Computed values

cubic yttrium sesquioxide in Ia-3, complex formed by F at the O position and Ca at the Y position, charge -1, spin 1/2, on the Y site with 6 O at a mean 2.28 Å, about C1 symmetry, nucleus: Y with 6 O at 2.24 to 2.38 Å, 3.82 Å from the atom with the most spin | DD-PBE0 on HSE06 geometries (remark: hardly checked against measurements for such a metal; the orbital term is left out, and may be large; the isotropic part lacks core polarization) | A_iso(⁸⁹Y): -24.3 MHz | anisotropic ⁸⁹Y hyperfine parameter b (A∥ = a + 2b): -2.81 MHz